r2SCAN+rVV10 predicts that the band of the antisymmetric Si-O stretch of O bonded to two Si (one mode per cell) at the reacting site after the step O-H* + SiMe3(OEt) → O-SiMe2(OEt)* + CH4 on SiO2(101) (α-cristobalite, 4.9 single silanols/nm²) (slab model with a cell area of 1.6 nm²) (remark: not checked against measurements; the product may have lower forms) has an infrared intensity (per cell, field normal to the surface) of 330 km/mol.